DFT results

## CaZn2GaAl [No. 119], (100) facet, 6.1 Å thick film
EV93 results
E_vac − E_F: 3.34 eV

## Ni2AgIn [No. 164]
r²SCAN results
cell parameter a: 5.097 Å
unit-cell edge length c: 8.727 Å

## BaIrGaO6 [No. 149], neutral interstitial hydrogen, relative to the pure elements, supercell of 27 atoms
HSE results
remark: doubtful: it includes the strain energy of another functional's geometry
energy of formation: -1.67 eV

## RbKZn2P2 [No. 164]
r²SCAN results
cell parameter a: 4.071 Å
unit-cell edge length c: 10.50 Å
mass density: 3.494 g/cc
nearest-neighbor distance averaged over all atoms: 2.741 Å
smallest interatomic separation: 2.351 Å

## NbRhCo2 [No. 123], copper atom occupying a rhodium lattice site, site fraction 1/8
LDA results
remark: doubtful: the cells may differ in a second way, such as a distortion that only some of them made, so their differences needn't come from the stated change
mean density of states in a window of roughly ±0.4 eV centred on E_F: 0.963 states/eV per atom

## Ca2YAg [No. 99], neutral silver vacancy, relative to the pure elements, supercell of 32 atoms
HSE results
remark: doubtful: it includes the strain energy of another functional's geometry
energy of formation: 1.27 eV

## Ti3Hf2C2N3 [No. 166], tin atom occupying a hafnium lattice site, site fraction 1/8
r2SCAN+SOC results
mean density of states in a window of roughly ±0.4 eV centred on E_F: 0.330 states/eV per atom

## SrYZn2Ga2 [C2/m], Ta substituting for Sr, 1 in 4
r²SCAN results
substitutional energy: 3.35 eV

## GaAl4PSb4 [No. 44], (100) facet, 4.3 Å thick film
PET-MAD-S 1.6 (machine-learned potential) results
surface energy: 0.53 J/m^2

## Hf4TiSe10 [P-3m1], neutral Se vacancy (site 1 of 5), 45-atom cell
rVV10 results
mean density of states in a window of roughly ±0.4 eV centred on E_F: 0.350 states/eV per atom

## U2SbN2 [No. 139], (101) facet, 7.3 Å thick film
HISS results
ionisation energy: 2.53 eV

## Hf4InC2As [P-6m2], neutral In interstitial, 32-atom cell
r²SCAN results
largest displacement magnitude among host-lattice atoms: 0.958 Å

## MgMnPd6 [I4mm], (100) surface, 3.9 Å film
HSE results
E_vac − E_F: 4.56 eV

## SrAlSiH [No. 156], (11-20) facet, 16.8 Å thick film
r2SCAN+D3(BJ) results
E_vac − E_CBM: 3.33 eV

## Ti6BP2 [P-62m], (10-10) surface, 5.6 Å film
GGA-PBEsol results
surface energy: 2.53 J/m^2

## Sn3PtS4Se4 [No. 156], neutral tin-on-selenium antisite (site 4 of 4), 48-atom host supercell
rVV10 results
theoretical highest occupied to lowest unoccupied eigenvalue gap: 0.000 eV